HSE06 run on BaZn₂Al (#166) finished: calculated bandgap energy = 0.00 eV
HSE06 run on Ir₂CoNiCu₂Al₆ (#107) finished: calculated bandgap energy = 0.00 eV